{"compound": "elementary step HCOOH* + * → HCO* + OH* on Ir(111)", "method": "r²SCAN+rVV10//rev-vdW-DF2", "remark": "the same calculation in rev-vdW-DF2 missed its lab check", "intrinsic activation energy of the surface step, from the adsorbed reactant [eV]": 0.32, "Ea,app (from the gas-phase reactant) [eV]": -0.65}